Calculated properties

r²SCAN+D3(BJ) predicts that ordered Zr0.5Ti0.5SnTe4 (C2/m) has a N(E) within ~0.4 eV of E_F of 0.437 states/eV per atom and an enthalpy of mixing ΔH_mix from the R-3m end members Zr3TiTe8 and Sn3TiTe8 of 11.85 meV/atom.